With r²SCAN, we obtain for InGaZnO4 (R3m) with La on 11.1% of the Ga sites (1.4×10²¹ cm⁻³) (crystal with Ga and Zn in separate layers, periodic array of neutral dopants, at the undoped r2SCAN lattice, site symmetry m) (remark: not checked against measurements; the cell's shape limits the site symmetry) a ⟨d_NN⟩ around La of 2.251 Å, a length of the shortest bond to lanthanum of 2.219 Å, a maximum nearest-neighbour distance of La of 2.305 Å, a distance of La from the ideal lattice position of 0.11 Å and a mean radius R_1 of the replaced atom's first coordination shell in the dopant-free host of 1.932 Å.
With PBEsol on rescaled r²SCAN geometries, we obtain for a pair of substitutional Cu and S atoms on the Mo sublattice of Mo (molybdenum) (Im-3m) (108 sites, pair separation 2.36 Å, site-to-site distance 2.73 Å, zero shared host neighbours) (remark: the same calculation in r2SCAN missed its lab check on indium's pairs in Cu and Ag; may not be converged with the k-mesh) an E_b (positive if bound) of -0.057 eV.
With RPBE, we obtain for an isolated Sb adatom on W(110) with a 0.5 ML (2×1) overlayer of O occupying threefold hollow sites (before reaction with the surface) (remark: the same calculation in r2SCAN+rVV10 missed its lab check) an atomic binding energy to the surface, referenced to the atom in vacuum (positive if bound) of 2.66 eV.
Calculations on oxygen-deficient HfO2 in the antipolar Pbca phase, with 3.12% of oxygen sites empty and no charge compensation (Hf32O62 cell, energetically most favorable orientation of this phase when held to the polar phase's (001) plane at +2% equibiaxial strain) with GGA-PBEsol (remark: not checked against measurements) yield a pseudocubic short-axis length of 4.907 Å, a second-longest pseudocubic lattice parameter of 5.115 Å and a largest pseudocubic lattice parameter of 5.332 Å.